DFT results

DFT (LDA) predicts that gallium antimonide (GaSb) (-1.6% uniaxial strain along [001]) has a V/N of 27.6 A^3/atom.
DFT (PBE) predicts that KRbAu2 (space group Fm-3m, No. 225) (-0.8% biaxial strain in the (001) plane) has a V/N of 34.4 A^3/atom.